Relaxed structures from a DFT study of an adatom of Cr on free-standing monolayer 1T-HfS2

They can include metastable forms and reference structures, such as a clean host or a free molecule. Learned potentials proposed many of the starting structures, and made any amorphous part.

A slab (CrHf36S72, charge +2, net moment 4 μB), relaxed in r2SCAN+rVV10:
109
Lattice="21.7999 0 0 -10.8999 18.8793 0 0 0 19" pbc="T T F"
S 1.864 1.06 7.536
S 9.098 13.589 7.538
S 10.909 16.775 7.525
S 19.942 1.048 7.555
S 5.494 1.072 7.604
S 16.314 1.07 7.621
S -0.004 4.198 7.574
S 3.659 4.198 7.596
S 7.287 4.193 7.644
S 18.14 4.193 7.619
S -1.829 7.342 7.592
S 1.821 7.342 7.583
S 5.467 7.333 7.607
S 9.096 7.325 7.643
S 16.332 7.334 7.629
S 10.902 10.438 7.603
S -3.645 10.489 7.601
S -0.006 10.493 7.588
S 3.636 10.487 7.584
S 7.277 10.466 7.597
S 14.52 10.475 7.621
S -5.458 13.641 7.6
S -1.822 13.646 7.602
S 1.811 13.646 7.594
S 5.447 13.639 7.577
S 12.699 13.606 7.57
S -7.251 16.812 7.571
S -3.628 16.801 7.623
S -0.001 16.802 7.631
S 3.624 16.807 7.621
S 7.249 16.817 7.559
S 9.093 1.058 7.657
S 12.718 1.058 7.666
S 10.908 4.191 7.675
S 14.525 4.189 7.665
S 12.713 7.329 7.655
Hf 0.014 0.074 8.836
Hf 9.027 15.682 8.841
Hf -9.03 15.7 8.875
Hf 3.729 0.065 8.976
Hf 18.067 0.059 8.98
Hf -1.82 3.184 9.019
Hf 1.828 3.189 9.006
Hf -3.631 6.308 9.041
Hf 0 6.311 9.01
Hf 3.633 6.309 9.024
Hf -5.44 9.435 9.047
Hf -1.815 9.445 9.028
Hf 1.811 9.444 9.018
Hf 5.437 9.432 9.025
Hf 10.892 12.472 8.978
Hf -7.245 12.562 9.038
Hf -3.625 12.582 9.029
Hf -0.003 12.582 9.029
Hf 3.619 12.578 9.013
Hf 7.236 12.555 9.008
Hf -5.419 15.726 9.039
Hf -1.808 15.727 9.048
Hf 1.805 15.723 9.044
Hf 5.417 15.718 9.023
Hf 7.305 0.003 9.093
Hf 10.899 0.004 9.095
Hf 5.471 3.185 9.076
Hf 9.091 3.152 9.111
Hf 12.711 3.151 9.124
Hf 16.333 3.186 9.107
Hf 7.27 6.292 9.073
Hf 10.899 6.284 9.11
Hf 14.53 6.293 9.093
Hf 9.062 9.404 9.075
Hf 12.733 9.405 9.09
Hf 3.592 18.875 9.109
S 0.008 2.052 10.399
S -7.313 14.71 10.431
S 7.311 14.699 10.403
S 10.872 14.678 10.449
S 9.144 17.799 10.437
S -9.099 17.857 10.447
S 3.617 2.09 10.455
S 7.253 2.098 10.521
S 10.898 2.089 10.546
S 14.547 2.091 10.538
S 18.195 2.07 10.47
S -1.803 5.237 10.465
S 1.81 5.239 10.455
S 5.432 5.257 10.499
S 9.072 5.251 10.535
S 12.724 5.251 10.546
S 16.371 5.256 10.522
S -3.625 8.396 10.48
S 0.002 8.388 10.458
S 3.626 8.395 10.464
S 7.248 8.4 10.499
S 10.894 8.402 10.52
S 14.546 8.402 10.518
S -5.455 11.549 10.479
S -1.82 11.539 10.468
S 1.82 11.537 10.459
S 5.452 11.546 10.457
S 9.082 11.554 10.456
S 12.696 11.562 10.471
S -3.646 14.683 10.48
S 0 14.675 10.481
S 3.647 14.676 10.468
S -5.483 17.837 10.471
S -1.82 17.814 10.52
S 1.817 17.807 10.524
S 5.49 17.822 10.472
Cr 10.917 16.773 11.475

A slab (CrHf36S72, charge +2, net moment 4 μB), relaxed in r2SCAN+rVV10:
109
Lattice="21.7999 0 0 -10.8999 18.8793 0 0 0 19" pbc="T T F"
S 1.887 1.087 7.436
S 19.906 1.094 7.448
S 10.903 16.704 7.434
S 5.504 1.085 7.584
S 16.31 1.081 7.604
S -0.007 4.188 7.561
S 3.698 4.225 7.567
S 18.119 4.216 7.603
S -1.836 7.343 7.606
S 1.828 7.346 7.588
S 5.478 7.342 7.627
S -3.65 10.486 7.626
S -0.006 10.492 7.601
S 3.643 10.484 7.604
S 7.282 10.466 7.626
S -5.463 13.631 7.617
S -1.825 13.642 7.611
S 1.812 13.641 7.601
S 5.454 13.626 7.588
S 9.091 13.565 7.564
S 12.713 13.571 7.581
S -7.292 16.798 7.595
S -3.635 16.797 7.618
S -0.005 16.799 7.628
S 3.625 16.8 7.607
S 7.272 16.795 7.563
S 9.093 1.066 7.654
S 12.712 1.068 7.658
S 7.298 4.206 7.652
S 10.909 4.201 7.686
S 14.521 4.203 7.675
S 9.101 7.332 7.67
S 12.716 7.332 7.684
S 16.332 7.338 7.656
S 10.907 10.456 7.65
S 14.524 10.472 7.652
Hf 21.788 0.009 8.556
Hf 3.725 0.056 8.931
Hf 1.886 3.211 8.911
Hf 9.065 15.64 8.908
Hf 12.715 15.626 8.928
Hf 18.088 0.025 8.953
Hf 19.926 3.205 8.952
Hf 0.005 6.318 9.004
Hf 3.648 6.328 9.039
Hf -1.813 9.451 9.041
Hf 1.815 9.452 9.028
Hf -3.627 12.588 9.048
Hf -0.002 12.589 9.04
Hf 3.623 12.584 9.028
Hf 7.244 12.557 9.039
Hf -5.441 15.728 9.03
Hf -1.814 15.728 9.049
Hf 1.81 15.726 9.041
Hf 5.433 15.718 9.005
Hf 7.304 -0.001 9.076
Hf 10.903 0 9.086
Hf 5.496 3.183 9.073
Hf 9.1 3.155 9.117
Hf 12.709 3.152 9.126
Hf 16.315 3.169 9.101
Hf -3.642 6.325 9.072
Hf 7.282 6.304 9.099
Hf 10.904 6.292 9.134
Hf 14.526 6.299 9.125
Hf -5.448 9.439 9.084
Hf 5.45 9.441 9.056
Hf 9.082 9.422 9.098
Hf 12.719 9.422 9.115
Hf 10.893 12.528 9.07
Hf -7.246 12.556 9.073
Hf 3.602 18.873 9.074
S 0.038 2.02 10.34
S 9.174 17.836 10.341
S 3.595 2.09 10.412
S 18.218 2.07 10.438
S -1.793 5.207 10.45
S 1.814 5.209 10.425
S -7.312 14.717 10.449
S 7.298 14.705 10.424
S 10.889 14.721 10.41
S -9.18 17.883 10.358
S 7.25 2.093 10.52
S 10.9 2.083 10.548
S 14.551 2.081 10.534
S 5.431 5.248 10.506
S 16.375 5.24 10.533
S -3.615 8.393 10.507
S 0.006 8.376 10.464
S 3.622 8.392 10.483
S 7.252 8.4 10.525
S 14.547 8.4 10.546
S -1.815 11.54 10.482
S 1.818 11.538 10.471
S 5.445 11.549 10.482
S -5.445 11.551 10.51
S 9.073 11.554 10.504
S 12.714 11.555 10.518
S -3.653 14.696 10.482
S 0 14.683 10.483
S 3.651 14.689 10.465
S -1.825 17.82 10.512
S 1.825 17.815 10.509
S 5.497 17.831 10.451
S -5.501 17.854 10.451
S 9.075 5.245 10.555
S 12.724 5.242 10.566
S 10.896 8.4 10.553
Cr -10.879 18.863 11.566

A slab (CrHf36S72, net moment 4 μB), relaxed in r2SCAN+rVV10:
109
Lattice="21.7999 0 0 -10.8999 18.8793 0 0 0 19" pbc="T T F"
S 1.82 1.046 7.618
S 9.079 1.048 7.616
S 12.713 1.046 7.603
S 16.339 1.047 7.593
S 19.984 1.043 7.598
S 5.458 1.052 7.615
S 0 4.187 7.615
S 3.635 4.19 7.619
S 7.265 4.191 7.615
S 10.896 4.192 7.607
S 14.53 4.192 7.598
S 18.168 4.19 7.602
S -1.818 7.339 7.604
S 1.816 7.338 7.607
S 5.449 7.338 7.607
S 9.081 7.34 7.603
S 12.712 7.341 7.6
S 16.349 7.342 7.597
S -3.637 10.489 7.607
S -0.002 10.487 7.606
S 3.632 10.487 7.604
S 7.266 10.487 7.605
S 10.894 10.48 7.596
S 14.53 10.492 7.606
S -5.456 13.638 7.62
S -1.821 13.635 7.61
S 1.815 13.633 7.605
S 5.451 13.634 7.603
S 9.074 13.637 7.599
S 12.713 13.637 7.602
S -7.266 16.784 7.62
S -3.637 16.784 7.622
S -0.004 16.781 7.609
S 3.631 16.78 7.604
S 7.265 16.77 7.598
S 10.893 16.776 7.653
Hf -0.002 0.042 9.017
Hf 3.678 0.025 9.03
Hf 10.908 0.004 9.045
Hf 14.531 0 9.044
Hf 18.137 0.007 9.012
Hf 16.35 3.149 9.043
Hf 12.723 3.151 9.039
Hf -0.008 6.295 9.042
Hf 3.634 6.301 9.044
Hf 7.275 6.297 9.044
Hf 10.908 6.295 9.039
Hf 14.532 6.292 9.034
Hf 18.157 6.292 9.042
Hf -1.822 9.436 9.044
Hf 1.814 9.44 9.041
Hf 5.449 9.44 9.039
Hf 9.082 9.437 9.045
Hf 12.719 9.438 9.046
Hf 16.345 9.431 9.044
Hf -3.635 12.577 9.046
Hf 0 12.582 9.043
Hf 3.635 12.587 9.039
Hf 7.267 12.58 9.039
Hf 10.892 12.557 9.015
Hf -9.047 15.709 9.019
Hf -1.809 15.728 9.047
Hf 1.818 15.731 9.04
Hf 5.445 15.735 9.038
Hf 9.054 15.715 9.046
Hf 7.286 -0.001 9.069
Hf 1.819 3.165 9.059
Hf 5.46 3.163 9.067
Hf 9.092 3.151 9.052
Hf 19.968 3.153 9.054
Hf 14.532 12.568 9.059
Hf -5.432 15.724 9.063
S 0 2.093 10.491
S 3.637 2.097 10.49
S 7.272 2.101 10.494
S 10.906 2.098 10.484
S 14.535 2.097 10.478
S 18.159 2.099 10.479
S -1.818 5.245 10.485
S 1.815 5.249 10.489
S 9.086 5.248 10.484
S 12.719 5.245 10.48
S 16.35 5.247 10.478
S 5.45 5.252 10.49
S -3.633 8.389 10.48
S -0.001 8.39 10.48
S 3.633 8.393 10.48
S 7.264 8.392 10.481
S 10.9 8.39 10.48
S 14.536 8.387 10.481
S -5.449 11.534 10.489
S -1.816 11.535 10.482
S 1.818 11.536 10.479
S 5.451 11.537 10.479
S 9.086 11.534 10.483
S 12.714 11.529 10.483
S 10.911 14.612 10.53
S -7.271 14.685 10.495
S -3.63 14.68 10.493
S 0.003 14.681 10.482
S 3.635 14.683 10.479
S 7.266 14.683 10.494
S -5.449 17.834 10.492
S -1.809 17.826 10.493
S 1.818 17.827 10.481
S 5.45 17.834 10.481
S -9.035 17.858 10.534
S 9.027 17.876 10.527
Cr 10.881 16.772 11.407

A slab (CrHf36S72, net moment 6 μB), relaxed in r2SCAN+rVV10:
109
Lattice="21.7999 0 0 -10.8999 18.8793 0 0 0 19" pbc="T T F"
S 1.823 1.047 7.586
S 19.98 1.046 7.587
S 5.465 1.057 7.589
S 9.086 1.052 7.603
S 12.715 1.052 7.602
S 16.337 1.057 7.588
S 0.001 4.193 7.593
S 3.639 4.194 7.589
S 7.272 4.196 7.604
S 10.901 4.196 7.601
S 14.53 4.196 7.601
S 18.164 4.194 7.586
S -1.816 7.34 7.589
S 1.82 7.34 7.59
S 5.455 7.34 7.597
S 9.086 7.339 7.604
S 12.716 7.34 7.603
S 16.347 7.34 7.594
S -3.634 10.489 7.591
S 0.002 10.488 7.581
S 3.637 10.488 7.59
S 7.272 10.486 7.591
S 10.901 10.475 7.593
S 14.53 10.486 7.591
S -5.451 13.636 7.598
S -1.817 13.637 7.59
S 1.819 13.637 7.59
S 5.454 13.636 7.593
S 9.09 13.632 7.593
S 12.714 13.631 7.595
S -7.264 16.784 7.591
S -3.632 16.786 7.591
S 0 16.786 7.595
S 3.634 16.786 7.587
S 7.269 16.785 7.589
S 10.902 16.78 7.626
Hf 0.001 0.049 8.988
Hf 3.681 0.027 8.998
Hf 7.285 0 9.046
Hf 10.901 0.003 9.037
Hf 14.517 0.001 9.043
Hf 18.122 0.027 8.997
Hf 9.087 3.148 9.046
Hf 12.714 3.148 9.045
Hf -1.825 3.168 9.03
Hf 1.824 3.166 9.03
Hf 5.46 3.161 9.045
Hf 16.341 3.161 9.043
Hf -3.634 6.3 9.027
Hf 0.002 6.301 9.024
Hf 3.636 6.299 9.03
Hf 7.27 6.291 9.039
Hf 10.901 6.289 9.046
Hf 14.531 6.291 9.036
Hf -5.443 9.435 9.03
Hf -1.813 9.44 9.025
Hf 1.816 9.441 9.025
Hf 5.447 9.435 9.03
Hf 9.076 9.424 9.046
Hf 12.726 9.424 9.048
Hf 10.899 12.531 9.007
Hf -7.252 12.568 9.035
Hf -3.626 12.583 9.026
Hf 0.001 12.584 9.025
Hf 3.628 12.582 9.024
Hf 7.252 12.57 9.033
Hf -9.039 15.707 8.995
Hf -5.427 15.729 9.034
Hf -1.809 15.73 9.03
Hf 1.811 15.731 9.027
Hf 5.428 15.73 9.03
Hf 9.041 15.707 8.994
S 0 2.09 10.472
S 3.636 2.095 10.463
S 7.267 2.098 10.486
S 10.901 2.095 10.481
S 14.536 2.097 10.485
S 18.165 2.095 10.461
S -1.814 5.245 10.467
S 1.815 5.245 10.468
S 5.448 5.249 10.477
S 9.082 5.246 10.482
S 12.721 5.246 10.481
S 16.354 5.249 10.474
S -3.629 8.391 10.473
S 0.001 8.39 10.464
S 3.631 8.392 10.474
S 7.262 8.391 10.477
S 10.901 8.391 10.487
S 14.541 8.389 10.476
S -5.445 11.538 10.471
S -1.815 11.537 10.464
S 1.818 11.538 10.464
S 5.448 11.539 10.469
S 9.087 11.537 10.468
S 12.716 11.536 10.469
S 10.901 14.625 10.506
S -7.271 14.687 10.479
S -3.631 14.681 10.47
S 0.002 14.681 10.473
S 3.634 14.682 10.467
S 7.273 14.688 10.476
S -5.451 17.834 10.464
S -1.812 17.826 10.476
S 1.815 17.826 10.474
S 5.453 17.834 10.462
S -9.028 17.862 10.499
S 9.029 17.863 10.5
Cr 10.899 16.787 11.419

A slab (CrHf36S72, net moment 4 μB), relaxed in r2SCAN+rVV10:
109
Lattice="21.7999 0 0 -10.8999 18.8793 0 0 0 19" pbc="T T F"
S 1.856 1.075 7.428
S 19.942 1.072 7.425
S 10.895 16.734 7.429
S 5.479 1.072 7.519
S 16.32 1.067 7.526
S 0 4.2 7.495
S 3.667 4.215 7.526
S 18.135 4.212 7.523
S -1.824 7.344 7.537
S 1.827 7.344 7.541
S -3.64 10.484 7.542
S 0.002 10.488 7.541
S -5.452 13.628 7.534
S -1.816 13.636 7.538
S 1.82 13.636 7.543
S 5.454 13.627 7.544
S 9.083 13.598 7.529
S 12.712 13.599 7.521
S -7.263 16.781 7.493
S -3.626 16.787 7.534
S 0.002 16.791 7.545
S 3.63 16.788 7.541
S 7.264 16.782 7.5
S 9.093 1.065 7.564
S 12.71 1.063 7.566
S 7.281 4.205 7.575
S 10.9 4.205 7.595
S 14.519 4.204 7.571
S 5.466 7.343 7.572
S 9.09 7.339 7.597
S 12.709 7.338 7.594
S 16.334 7.341 7.563
S 3.643 10.484 7.552
S 7.274 10.476 7.573
S 10.898 10.473 7.575
S 14.524 10.474 7.563
Hf 0.002 0 8.68
Hf 3.671 0.012 8.904
Hf 18.132 0.015 8.912
Hf 1.848 3.174 8.904
Hf 19.956 3.169 8.905
Hf 9.076 15.692 8.909
Hf 12.725 15.696 8.904
Hf 10.9 -0.001 8.999
Hf 14.523 -0.001 8.987
Hf 9.088 3.148 9.024
Hf 12.714 3.147 9.023
Hf 5.464 3.152 8.995
Hf 16.34 3.153 8.99
Hf -3.635 6.303 8.982
Hf 0 6.296 8.961
Hf 3.638 6.305 8.99
Hf 7.27 6.296 9.027
Hf 10.901 6.293 9.044
Hf 14.532 6.296 9.022
Hf -5.448 9.44 8.997
Hf -1.816 9.442 8.977
Hf 1.816 9.442 8.98
Hf 5.45 9.44 9.007
Hf 9.083 9.436 9.028
Hf 12.719 9.436 9.022
Hf -7.258 12.579 8.979
Hf -3.63 12.586 8.975
Hf 0.001 12.587 8.977
Hf 3.631 12.587 8.982
Hf 7.259 12.576 8.993
Hf 10.902 12.572 8.997
Hf -5.447 15.732 8.958
Hf -1.814 15.732 8.977
Hf 1.816 15.732 8.981
Hf 5.448 15.733 8.963
Hf -3.622 18.877 8.978
S 0.002 2.082 10.334
S -9.096 17.839 10.333
S 9.1 17.841 10.337
S 3.603 2.079 10.384
S 7.255 2.085 10.436
S 14.548 2.09 10.438
S 18.199 2.083 10.388
S -1.811 5.224 10.39
S 1.812 5.222 10.391
S 5.436 5.236 10.441
S 16.367 5.238 10.435
S -3.623 8.39 10.425
S -0.001 8.38 10.414
S 3.623 8.39 10.432
S -5.445 11.548 10.424
S -1.815 11.539 10.413
S 1.813 11.539 10.418
S 5.446 11.546 10.434
S 9.085 11.553 10.443
S 12.723 11.554 10.437
S -7.28 14.698 10.386
S -3.643 14.69 10.411
S -0.001 14.682 10.415
S 3.643 14.691 10.417
S 7.284 14.7 10.396
S 10.904 14.721 10.387
S -5.467 17.837 10.386
S -1.824 17.824 10.426
S 1.822 17.823 10.429
S 5.471 17.838 10.394
S 10.9 2.087 10.458
S 9.079 5.239 10.471
S 12.726 5.241 10.469
S 7.26 8.395 10.463
S 10.903 8.399 10.471
S 14.544 8.397 10.457
Cr 0.003 0.003 11.575

A slab (CrHf36S72, net moment 6 μB), relaxed in r2SCAN+rVV10:
109
Lattice="21.7999 0 0 -10.8999 18.8793 0 0 0 19" pbc="T T F"
S 1.867 1.075 7.429
S 19.937 1.073 7.42
S 10.901 16.729 7.413
S 5.479 1.069 7.517
S 16.324 1.069 7.521
S 0.005 4.197 7.494
S 3.668 4.21 7.507
S 18.135 4.211 7.509
S -1.825 7.344 7.518
S 1.83 7.344 7.515
S -3.641 10.485 7.532
S 0.003 10.489 7.515
S 3.647 10.485 7.535
S -5.451 13.628 7.522
S -1.816 13.639 7.521
S 1.822 13.639 7.525
S 5.456 13.627 7.522
S 9.09 13.599 7.516
S 12.713 13.599 7.513
S -7.263 16.786 7.502
S -3.625 16.791 7.52
S 0.004 16.795 7.54
S 3.63 16.792 7.521
S 7.27 16.785 7.5
S 9.094 1.065 7.559
S 12.711 1.064 7.558
S 7.284 4.204 7.569
S 10.903 4.204 7.584
S 14.52 4.204 7.572
S 5.47 7.342 7.554
S 9.094 7.338 7.585
S 12.712 7.337 7.587
S 16.334 7.341 7.552
S 7.279 10.476 7.551
S 10.902 10.472 7.57
S 14.525 10.475 7.55
Hf -10.9 18.876 8.653
Hf 3.68 0.011 8.911
Hf 18.124 0.01 8.912
Hf 1.852 3.181 8.902
Hf 19.956 3.178 8.896
Hf 0 6.307 8.935
Hf -5.438 15.726 8.944
Hf 5.44 15.728 8.941
Hf 9.068 15.685 8.902
Hf 12.728 15.689 8.897
Hf 7.283 -0.001 8.976
Hf 10.901 0.001 8.994
Hf 14.519 0.001 8.979
Hf 9.09 3.15 9.018
Hf 12.713 3.149 9.021
Hf 5.47 3.157 8.99
Hf 16.335 3.155 8.99
Hf -3.638 6.305 8.971
Hf 3.64 6.305 8.971
Hf 7.273 6.296 9.012
Hf 10.902 6.292 9.04
Hf 14.53 6.295 9.015
Hf -5.448 9.439 8.987
Hf -1.814 9.445 8.958
Hf 1.819 9.444 8.957
Hf 5.452 9.438 8.989
Hf 9.085 9.433 9.016
Hf 12.719 9.432 9.014
Hf -7.256 12.575 8.973
Hf -3.626 12.585 8.959
Hf 0.003 12.587 8.955
Hf 3.632 12.585 8.963
Hf 7.259 12.573 8.975
Hf 10.902 12.565 8.992
Hf -1.811 15.732 8.964
Hf 1.815 15.731 8.968
S 0 2.075 10.33
S -9.111 17.839 10.328
S 9.109 17.84 10.328
S 3.607 2.083 10.371
S 7.255 2.086 10.438
S 10.9 2.085 10.45
S 14.547 2.087 10.44
S 18.198 2.083 10.369
S -1.805 5.225 10.377
S 1.807 5.227 10.376
S 5.435 5.241 10.431
S 16.369 5.24 10.43
S -3.62 8.39 10.415
S 0.001 8.381 10.388
S 3.622 8.39 10.417
S 7.256 8.395 10.445
S 14.546 8.396 10.445
S -5.443 11.546 10.414
S -1.814 11.537 10.396
S 1.815 11.537 10.399
S 5.445 11.546 10.414
S 9.08 11.552 10.434
S 12.723 11.553 10.43
S -7.279 14.699 10.384
S -3.64 14.685 10.394
S 0.001 14.679 10.406
S 3.643 14.687 10.396
S 7.281 14.7 10.387
S 10.901 14.715 10.367
S -5.469 17.831 10.385
S -1.822 17.82 10.42
S 1.823 17.82 10.419
S 5.472 17.83 10.387
S 9.076 5.24 10.463
S 12.726 5.241 10.467
S 10.902 8.399 10.468
Cr -0.002 0.003 11.587

A slab (CrHf36S72, charge +1, net moment 5 μB), relaxed in r2SCAN+rVV10:
109
Lattice="21.7999 0 0 -10.8999 18.8793 0 0 0 19" pbc="T T F"
S 1.819 1.048 7.575
S 19.981 1.047 7.577
S 5.464 1.057 7.573
S 9.085 1.052 7.582
S 12.717 1.052 7.584
S 16.337 1.057 7.576
S 0 4.191 7.58
S 3.637 4.194 7.579
S 7.269 4.196 7.582
S 10.901 4.196 7.585
S 14.532 4.195 7.584
S 18.164 4.193 7.581
S -1.817 7.341 7.573
S 1.818 7.341 7.573
S 5.453 7.341 7.576
S 9.085 7.34 7.582
S 12.716 7.34 7.583
S 16.348 7.34 7.576
S -3.635 10.489 7.572
S 0.001 10.489 7.57
S 3.636 10.489 7.573
S 7.27 10.488 7.579
S 10.9 10.473 7.573
S 14.53 10.487 7.578
S -5.454 13.638 7.578
S -1.817 13.637 7.572
S 1.818 13.637 7.573
S 5.455 13.638 7.58
S 9.087 13.635 7.575
S 12.714 13.635 7.574
S -7.267 16.786 7.574
S -3.633 16.786 7.578
S 0.001 16.785 7.576
S 3.634 16.786 7.581
S 7.268 16.786 7.577
S 10.9 16.782 7.613
Hf 0 0.046 8.976
Hf 3.682 0.027 8.98
Hf 7.286 0.001 9.026
Hf 10.9 0.004 9.017
Hf 14.514 0.001 9.029
Hf 18.118 0.029 8.984
Hf 9.087 3.149 9.024
Hf 12.713 3.15 9.025
Hf -1.825 3.169 9.018
Hf 1.825 3.168 9.016
Hf 5.46 3.163 9.027
Hf 16.34 3.164 9.029
Hf -3.634 6.301 9.01
Hf 0.001 6.301 9.006
Hf 3.635 6.3 9.01
Hf 7.269 6.292 9.016
Hf 10.9 6.289 9.024
Hf 14.531 6.292 9.017
Hf -5.444 9.435 9.009
Hf -1.814 9.441 9.007
Hf 1.815 9.441 9.007
Hf 5.444 9.435 9.01
Hf 9.074 9.423 9.026
Hf 12.726 9.423 9.026
Hf 10.9 12.53 8.98
Hf -7.252 12.569 9.015
Hf -3.626 12.583 9.004
Hf 0 12.584 9.007
Hf 3.627 12.583 9.006
Hf 7.252 12.568 9.017
Hf -9.044 15.71 8.975
Hf -5.427 15.729 9.015
Hf -1.809 15.731 9.009
Hf 1.81 15.73 9.01
Hf 5.427 15.73 9.018
Hf 9.043 15.709 8.976
S 3.637 2.096 10.446
S 18.165 2.096 10.448
S -3.631 8.393 10.448
S 0 8.392 10.445
S 3.631 8.393 10.448
S -5.447 11.538 10.449
S -1.817 11.538 10.444
S 1.817 11.538 10.445
S 9.088 11.537 10.445
S 12.714 11.537 10.445
S -7.273 14.688 10.45
S -3.632 14.682 10.449
S 0 14.682 10.447
S -5.45 17.834 10.445
S 5.451 17.834 10.448
S 0.001 2.09 10.452
S 7.267 2.098 10.458
S 10.9 2.096 10.459
S 14.533 2.099 10.46
S -1.815 5.247 10.451
S 1.816 5.247 10.451
S 9.082 5.246 10.458
S 12.719 5.246 10.459
S 5.448 5.25 10.455
S 16.353 5.251 10.457
S 7.261 8.391 10.455
S 10.9 8.391 10.458
S 14.54 8.391 10.455
S 5.448 11.538 10.451
S 10.901 14.625 10.483
S 3.632 14.682 10.451
S 7.274 14.688 10.451
S -1.813 17.826 10.455
S 1.813 17.826 10.456
S -9.031 17.86 10.483
S 9.034 17.86 10.484
Cr 10.902 16.781 11.43

A slab (CrHf36S72, charge +1, net moment 5 μB), relaxed in r2SCAN+rVV10:
109
Lattice="21.7999 0 0 -10.8999 18.8793 0 0 0 19" pbc="T T F"
S 1.86 1.075 7.413
S 19.941 1.075 7.415
S 10.9 16.732 7.413
S 5.476 1.067 7.497
S 9.09 1.061 7.526
S 12.712 1.061 7.527
S 16.325 1.068 7.5
S 0 4.192 7.486
S 3.662 4.21 7.498
S 7.278 4.202 7.536
S 10.901 4.202 7.547
S 14.524 4.203 7.539
S 18.139 4.21 7.501
S -1.824 7.342 7.506
S 1.825 7.342 7.504
S 5.463 7.342 7.527
S 9.09 7.34 7.548
S 12.713 7.34 7.549
S 16.338 7.342 7.531
S -3.64 10.484 7.514
S 0 10.487 7.505
S 3.641 10.484 7.512
S 7.275 10.478 7.528
S 10.902 10.477 7.538
S 14.528 10.478 7.53
S -5.453 13.628 7.504
S -1.817 13.635 7.504
S 1.818 13.636 7.503
S 5.455 13.628 7.503
S 9.087 13.604 7.499
S 12.715 13.604 7.499
S -7.269 16.783 7.484
S -3.629 16.788 7.502
S 0.001 16.79 7.51
S 3.631 16.789 7.503
S 7.271 16.784 7.485
Hf 0.001 0 8.644
Hf 3.68 0.011 8.888
Hf 7.285 -0.001 8.949
Hf 18.122 0.011 8.889
Hf 1.85 3.181 8.889
Hf 19.952 3.18 8.891
Hf 0.001 6.308 8.926
Hf -1.815 9.445 8.942
Hf 1.818 9.445 8.94
Hf -3.627 12.584 8.94
Hf 0.001 12.587 8.938
Hf 3.63 12.584 8.939
Hf -5.437 15.726 8.924
Hf -1.811 15.73 8.938
Hf 1.813 15.73 8.938
Hf 5.439 15.727 8.924
Hf 9.071 15.687 8.889
Hf 12.73 15.687 8.888
Hf 10.901 0.001 8.959
Hf 14.516 0 8.952
Hf 5.47 3.158 8.964
Hf 9.09 3.15 8.98
Hf 12.711 3.151 8.981
Hf 16.331 3.158 8.967
Hf -3.64 6.309 8.955
Hf 3.642 6.309 8.952
Hf 7.273 6.297 8.98
Hf 10.901 6.294 8.994
Hf 14.528 6.297 8.984
Hf -5.449 9.44 8.964
Hf 5.451 9.439 8.961
Hf 9.084 9.433 8.982
Hf 12.718 9.433 8.983
Hf -7.255 12.572 8.953
Hf 7.257 12.572 8.951
Hf 10.901 12.563 8.966
S 0.002 2.073 10.315
S -9.103 17.843 10.313
S 9.105 17.843 10.314
S 3.611 2.084 10.351
S 7.26 2.09 10.4
S 10.9 2.089 10.411
S 14.541 2.089 10.403
S 18.192 2.083 10.353
S -1.809 5.228 10.364
S 1.812 5.228 10.362
S 5.441 5.242 10.401
S 9.08 5.242 10.422
S 12.721 5.242 10.424
S 16.362 5.242 10.405
S -3.624 8.392 10.393
S 0.002 8.383 10.375
S 3.626 8.392 10.39
S 7.26 8.395 10.412
S 10.9 8.396 10.424
S 14.541 8.395 10.415
S -5.444 11.546 10.392
S -1.814 11.539 10.379
S 1.817 11.539 10.378
S 5.446 11.545 10.389
S 9.081 11.548 10.403
S 12.72 11.549 10.404
S -7.277 14.699 10.362
S -3.639 14.689 10.373
S 0.001 14.683 10.377
S 3.641 14.688 10.372
S 7.279 14.698 10.361
S 10.901 14.713 10.352
S -5.466 17.834 10.36
S -1.819 17.824 10.388
S 1.821 17.823 10.389
S 5.468 17.833 10.361
Cr 0.001 0 11.587
